Simulation summary

Task: estimate the r2SCAN result for the RuPtSn<sub>2</sub> (20-21) surface (space group P-3m1, no. 164).
Answer: work function 4.3 eV

Q: What does r2SCAN give for MnTi2N3 (space group P-3m1)?
A: The density is 5.61 g/cm³, the cohesive energy is 5.97 eV/atom and the states at Fermi level is 0.37 per eV per atom.

Task: estimate the HSE06 result for LiVO<sub>2</sub>(OH)<sub>2</sub> (space group P1, no. 1).
Answer: computed band gap 5.1 eV

Task: estimate the r2SCAN result for PtGa (space group P6<sub>3</sub>/mmc, no. 194).
Answer: bulk modulus 159 GPa

Q: What does HSE06 with spin-orbit coupling where it matters, over all directions give for Be<sub>2</sub>GaPN<sub>4</sub> (space group Pmn2<sub>1</sub>, no. 31)?
A: The mean electron effective mass is 0.40 electron masses.

Q: What does r2SCAN give for the Ir<sub>2</sub>CuGa<sub>3</sub> (100) surface (space group C2, no. 5)?
A: The work function is 4.8 eV.

Task: estimate the r2SCAN result for NiZn<sub>20</sub>Si<sub>19</sub>P<sub>40</sub> (space group P1, no. 1).
Answer: formation energy -0.4 eV per atom

Q: What does PBEsol give for SrY3Si4 (space group Pmmn)?
A: The volume is 22 Å³ per atom.

Q: What does r2SCAN give for Cu<sub>3</sub>MgCdIn<sub>3</sub>Si<sub>4</sub>S<sub>16</sub> (space group P-4, no. 81)?
A: The net magnetic moment is 0.0 μB per atom.

Task: estimate the r2SCAN result for Y<sub>3</sub>Cu<sub>5</sub> (space group Cmcm, no. 63).
Answer: net magnetic moment 0.0 μB per atom

Q: What does derived from HSE06, and from the study of doping limits (r²SCAN, against HSE06's band edges) give for NaMgSiTeSe<sub>2</sub> (space group C2/m, no. 12)?
A: The span between the two doping limits is 0.91 eV.

Q: What does the study of a defect (r²SCAN, against HSE06's band edges) give for P replacing S (PS) in MgBe<sub>2</sub>S<sub>3</sub> (space group Cc, no. 9)?
A: The defect's formation energy in mid-gap, under the growth that favours it is 1.15 eV.

Task: estimate the r2SCAN result for NaSr<sub>2</sub>Co<sub>8</sub>Al<sub>8</sub> (space group P4/mmm, no. 123).
Answer: formation energy -0.3 eV per atom

Q: What does r2SCAN give for K<sub>3</sub>SbO<sub>4</sub> (space group P2/c, no. 13)?
A: The net magnetic moment is 0.0 μB per atom.

Q: What does r2SCAN give for CrSi<sub>11</sub>O<sub>25</sub> (space group P2, no. 3)?
A: The formation energy is -2.8 eV per atom.

Q: What does r2SCAN give for Pm<sub>30</sub>CdN<sub>30</sub>S (space group R-3, no. 148)?
A: The density is 7.86 g/cm³.